Simulation summary

HfO2 (Pca21), interstitial O, charge 0, at a 3-fold site of O, C1 symmetry, atom: the defect's O, with 1 O and 4 Hf as neighbours / DFT-r2SCAN / largest principal self-force constant with all other atoms frozen: 34.2 eV/Å² / intermediate principal value of the onsite force-constant tensor Φ_ii (all other atoms clamped): 15.2 eV/Å² / minimum principal value of the onsite force-constant tensor Φ_ii (all other atoms clamped): 5.50 eV/Å²
zinc-blende SiC, carbon vacancy defect neighboring a hydrogen interstitial (Vac(C)–Hᵢ), 3C polytype, charge +1, Cs but nearly C2v symmetry, atom: the defect's H, with 2 Si as neighbours / DFT-r2SCAN / largest principal self-force constant with all other atoms frozen: 8.05 eV/Å² / intermediate principal value of the onsite force-constant tensor Φ_ii (all other atoms clamped): 3.31 eV/Å² / minimum principal value of the onsite force-constant tensor Φ_ii (all other atoms clamped): 2.93 eV/Å² / ΔZPE (H − D, harmonic approximation): 59 meV
diamond-cubic Ge (Fd3̄m), substitutional carbon dopant neighboring a substitutional sulfur dopant (C(Ge)–S(Ge)), at the measured lattice, charge 0, C3v symmetry, atom: the defect's C, with 3 Ge as neighbours / DFT-r2SCAN / largest principal self-force constant with all other atoms frozen: 19.0 eV/Å² / intermediate principal value of the onsite force-constant tensor Φ_ii (all other atoms clamped): 19.0 eV/Å² / minimum principal value of the onsite force-constant tensor Φ_ii (all other atoms clamped): 2.81 eV/Å²
β-Ga₂O₃, nitrogen replacing oxygen neighboring sulfur replacing oxygen (N(O)–S(O)), charge +3, at a 3-fold site of O, C1 symmetry, atom: the defect's N, with 1 S and 3 Ga as neighbours / DFT-r2SCAN / largest principal self-force constant with all other atoms frozen: 30.8 eV/Å² / intermediate principal value of the onsite force-constant tensor Φ_ii (all other atoms clamped): 18.8 eV/Å² / minimum principal value of the onsite force-constant tensor Φ_ii (all other atoms clamped): 10.5 eV/Å²
bixbyite In₂O₃, silicon replacing indium neighboring silicon replacing indium (Si(In)–Si(In)), charge +2, C1 symmetry, atom: the defect's Si with the longer distance to its nearest O, with 4 O as neighbours / DFT-r2SCAN (remark: further local modes may be missing) / largest principal self-force constant with all other atoms frozen: 37.9 eV/Å² / intermediate principal value of the onsite force-constant tensor Φ_ii (all other atoms clamped): 32.2 eV/Å² / minimum principal value of the onsite force-constant tensor Φ_ii (all other atoms clamped): 26.8 eV/Å²
HfZrO₄ (Pc), carbon replacing oxygen neighboring silicon replacing hafnium (C(O)–Si(Hf)), polar orthorhombic phase, Hf and Zr in alternate (001) planes, charge +2, at a 4-fold site of O, C1 symmetry, atom: the defect's Si, with 4 O and 1 C as neighbours / DFT-r2SCAN / largest principal self-force constant with all other atoms frozen: 37.8 eV/Å² / intermediate principal value of the onsite force-constant tensor Φ_ii (all other atoms clamped): 32.0 eV/Å² / minimum principal value of the onsite force-constant tensor Φ_ii (all other atoms clamped): 13.7 eV/Å²
wurtzite GaN (P6₃mc), boron replacing gallium neighboring a nitrogen self-interstitial (B(Ga)–Nᵢ), charge +2, Cs symmetry, atom: the defect's N, with 2 N and 1 B as neighbours / DFT-r2SCAN / largest principal self-force constant with all other atoms frozen: 61.0 eV/Å² / intermediate principal value of the onsite force-constant tensor Φ_ii (all other atoms clamped): 29.4 eV/Å² / minimum principal value of the onsite force-constant tensor Φ_ii (all other atoms clamped): 9.87 eV/Å²
C (Fd-3m), N on C's site next to O on C's site, charge -1, Cs symmetry, atom: the defect's O, with 2 C as neighbours / DFT-r2SCAN / largest principal self-force constant with all other atoms frozen: 53.3 eV/Å² / intermediate principal value of the onsite force-constant tensor Φ_ii (all other atoms clamped): 33.1 eV/Å² / minimum principal value of the onsite force-constant tensor Φ_ii (all other atoms clamped): 12.2 eV/Å²
zinc-blende GaAs, boron replacing arsenic (B(As)), charge -2, Td symmetry, atom: the defect's B, with 4 Ga as neighbours / DFT-r2SCAN / largest principal self-force constant with all other atoms frozen: 13.0 eV/Å² / intermediate principal value of the onsite force-constant tensor Φ_ii (all other atoms clamped): 13.0 eV/Å² / minimum principal value of the onsite force-constant tensor Φ_ii (all other atoms clamped): 13.0 eV/Å²
periclase (MgO), boron replacing magnesium neighboring nitrogen replacing oxygen (B(Mg)–N(O)), charge 0, Cs symmetry, atom: the defect's B, with 1 N, 2 O and 3 Mg as neighbours / DFT-r2SCAN / largest principal self-force constant with all other atoms frozen: 42.6 eV/Å² / intermediate principal value of the onsite force-constant tensor Φ_ii (all other atoms clamped): 27.7 eV/Å² / minimum principal value of the onsite force-constant tensor Φ_ii (all other atoms clamped): 18.3 eV/Å²
zinc-blende BN, carbon replacing boron neighboring oxygen replacing nitrogen (C(B)–O(N)), charge 0, C3v symmetry, atom: the defect's O, with 3 B as neighbours / DFT-r2SCAN / largest principal self-force constant with all other atoms frozen: 31.7 eV/Å² / intermediate principal value of the onsite force-constant tensor Φ_ii (all other atoms clamped): 31.5 eV/Å² / minimum principal value of the onsite force-constant tensor Φ_ii (all other atoms clamped): 22.5 eV/Å²
cubic GaP, oxygen replacing phosphorus (O(P)), charge +1, C3v symmetry, atom: the defect's O, with 3 Ga as neighbours / DFT-r2SCAN / largest principal self-force constant with all other atoms frozen: 8.97 eV/Å² / intermediate principal value of the onsite force-constant tensor Φ_ii (all other atoms clamped): 8.91 eV/Å² / minimum principal value of the onsite force-constant tensor Φ_ii (all other atoms clamped): 3.92 eV/Å²